First-principles data

## (110) zinc-blende Si0.5Ge0.5 surface, film thickness: 7.9 Å, termination: H
BLYP results
VBM depth below vacuum: 4.50 eV

## 4H-GaSe, two-dimensional crystal, 2L
DFT (LDA) results
VBM depth below vacuum: 5.55 eV
experiment: GaSe (phase not stated): ionisation energy = 5.4 eV

## Au2O3 [Fdd2], (010) surface, 6.4 Å film
DFT (r2SCAN) results
VBM depth below vacuum: 6.70 eV

## monoclinic HfO2 [P21/c], (001) surface, 7.8 Å film
HSEsol results
remark: doubtful: the cells may differ in a second way, such as a distortion that only some of them made, so their differences needn't come from the stated change
VBM depth below vacuum: 8.40 eV

## (010) SnSi5 surface [Imm2], film thickness: 5.9 Å, termination: H
r²SCAN+rVV10 results
VBM depth below vacuum: 4.47 eV

## ZrNBr, sheet
DFT (PBEsol) results
VBM depth below vacuum: 6.25 eV

## LiGaO2 [Pna21], (100) surface, 8.1 Å film
DFT (LDA) results
VBM depth below vacuum: 6.00 eV

## (100) GaB2As3 surface [Imm2], 3.6 Å thin film
DFT (r2SCAN) results
VBM depth below vacuum: 5.50 eV

## (001) pyrite PtP2 surface, 11.4 Å thin film
HSE06@PBE results
remark: doubtful: the step to a band edge, which was taken from another method's bands, may not hold here
VBM depth below vacuum: 5.64 eV

## (100) Bi2Se3 surface [Pnma], 11.7 Å thin film
DFT (PBEsol) results
VBM depth below vacuum: 5.29 eV

## InN, (110) film, about 11 Å thick, with Al for the outermost In
PBE0@PBE results
VBM depth below vacuum: 6.46 eV

## ZrNF [F-43m], (110) surface, 5.5 Å film
AM05 results
VBM depth below vacuum: 4.65 eV

## (100) tetragonal LiInO2 surface, 4.3 Å thin film
HSE06@PBE results
VBM depth below vacuum: 6.59 eV

## GeSe2, two-dimensional crystal
PBE+D3(BJ) results
VBM depth below vacuum: 4.93 eV

## (11-20) ordered Cd0.2Zn0.8Se surface [R3m], 8.1 Å thin film
DFT (PBEsol) results
VBM depth below vacuum: 5.71 eV

## In3AlGa2Se6, two-dimensional crystal
PBE+rVV10L results
remark: doubtful
VBM depth below vacuum: 5.98 eV

## roquesite (CuInS2), (110) facet, 5.8 Å thin film
DFT (LDA) results
VBM depth below vacuum: 5.41 eV
experiment: CuInS2 (I-42d): ionisation energy = 5.05 eV

## RbNaF2 [P4/mmm], (110) surface, 7.9 Å film
DFT (LDA) results
VBM depth below vacuum: 5.78 eV

## (100) ordered In0.6Al0.4As surface [Imm2], 4.2 Å thin film
DFT (r2SCAN) results
VBM depth below vacuum: 5.56 eV

## (11-20) RbLaS2 surface [R-3m], 8.5 Å thin film
hybrid DFT (HSE06) results
VBM depth below vacuum: 4.92 eV

## zircon (ZrSiO4), (110) facet, 7.1 Å thin film
DFT (PBE) results
VBM depth below vacuum: 7.75 eV

## (010) Ag2O3 surface [Fdd2], 12.9 Å thin film
r²SCANh+D4 results
remark: doubtful: the step to a band edge, which was taken from another method's bands, may not hold here
VBM depth below vacuum: 7.41 eV

## ordered InSe0.5S0.5 [P-3m1], two-dimensional crystal, thickness 1 layer
PBE+D3 results
remark: doubtful
VBM depth below vacuum: 6.31 eV

## (11-20) Si2CGe surface [P3m1], 6.8 Å thin film
DFT (PBEsol) results
VBM depth below vacuum: 4.48 eV

## ZrSnS4 [P2/m], two-dimensional crystal, 2L
optB88-vdW results
VBM depth below vacuum: 6.59 eV

## (100) HgMg2SeTe2 surface [Imm2], 9.0 Å thin film
PBEsol+D3 results
VBM depth below vacuum: 5.48 eV

## (110) ThCl4 surface [I41/amd], 14.9 Å thin film
HSEsol results
VBM depth below vacuum: 9.14 eV

## RbLiS [P4/nmm], (100) surface, 10.9 Å film
DFT (PBEsol) results
VBM depth below vacuum: 3.92 eV

## (10-10) wurtzite CdSe surface [P63mc], 18.7 Å thin film
DFT (PBEsol) results
VBM depth below vacuum: 5.67 eV
experiment: CdSe (wurtzite, P63mc): ionisation energy = 6.5 eV

## ordered Sb2S1.5Se1.5 [Pmn21], two-dimensional crystal, 2L
r²SCAN+D3(BJ) results
VBM depth below vacuum: 5.45 eV

## (010) ordered Sb2Se1.5Te1.5 surface [C2/m], 4.2 Å thin film
WC results
VBM depth below vacuum: 4.86 eV

## Nb2S5 [Pmmn], two-dimensional crystal, thickness 1 layer
r²SCAN+rVV10 results
VBM depth below vacuum: 6.86 eV